r2SCAN+DMFT at 600 K with a fixed double counting predicts that V5Te8 (#12) has a magnetic ions' share of the states at the poorer edge of the gap by DMFT, taken as 0 if there is no gap or a wide band sets it of 0.00 %.
HSE gives Ag2MgSiSe3S (#8) a computed least direct gap of 1.99 eV.
r²SCAN gives Pt5In2Al (Pbam) a volume of 16 Å³/atom.
r2SCAN+rVV10 gives Cs4CrSe4 (#137) a formation energy of -1.2 eV/atom.